Calculated properties

intermediate in the aqueous cleavage of the B-O bond of B(OH)2-OSi(OH)3 (a cluster model of borosilicate glass) by HF2⁻, no further explicit waters, etchant at 1 mol/L, associative path; at this point: adduct by ωB97M-V/SMD//B3LYP-D4 => Wiberg bond index of the B–O bond to the leaving group 0.80, q_IAO(central B) 0.96 e, IAO partial charge of the leaving oxygen atom -0.92 e, bond order (Wiberg) of the new B–F linkage 0.70
second intermediate in the aqueous cleavage of the B-O bond of B(OH)2-OSi(OH)3 (a cluster model of borosilicate glass) by HF, no further explicit waters, etchant at 1 mol/L, associative path; at this point: adduct by ωB97M-V/SMD//B3LYP-D4 => Wiberg bond index of the B–O bond to the leaving group 0.82, q_IAO(central B) 0.99 e, IAO partial charge of the leaving oxygen atom -0.92 e, bond order (Wiberg) of the new B–F linkage 0.73